BOC(CH₃)(CHC(CH₃)(O))(ads) on Ru(101̄1)
functional: rev-vdW-DF2
smallest bond length between B of the adsorbate and Ru of the surface: 2.20 angstrom
smallest bond length between C of the adsorbate and Ru of the surface: 2.14 angstrom
smallest bond length between O of the adsorbate and Ru of the surface: 2.13 angstrom
length of the B–O bond in the adsorbed state: 1.40 angstrom
longest O-C bond length in the adsorbate: 1.45 angstrom
maximum C–C bond distance in the adsorbate: 1.51 angstrom